Q: What does r²SCAN give for TiHfLa2O7 in #74?
A: The calculated energy band gap is 3.55 eV.

Q: What does GGA-PBE give for the (110) facet of GaRhNb2 in #47 (6.9 Å thin film)?
A: The calculated energy band gap is 0.00 eV.

Q: What does r2SCAN+rVV10 give for Ti3ZrS8 in #65 (remark: doubtful: so small a gap may close between the k-points)?
A: The calculated energy band gap is 0.08 eV.

Task: estimate the HSE06@PBE result for the (11-20) facet of Al2AsP in #156 (5.9 Å thin film).
Answer: calculated energy band gap 1.79 eV

Q: What does GGA-PBEsol give for Ru2VY in #123?
A: The calculated energy band gap is 0.00 eV.

Q: What does r²SCAN give for a (110) thin film of columbium carbide (NbC) (thickness t ≈ 13 Å)?
A: The calculated energy band gap is 0.00 eV.

In experiments on Ga0.5In0.5As (alloy), the band gap is 0.8 eV (polycrystal, 100 K, direct, n = 5e16 to 2.5e18 cm-3, photoconductivity).
Q: What does PBE+D3(BJ) give for the (11-20) facet of CuPt-ordered GaInAs2 (8.3 Å thin film)?
A: The calculated energy band gap is 1.03 eV.

Q: What does r²SCAN give for WNbO4 in #22?
A: The calculated energy band gap is 0.00 eV.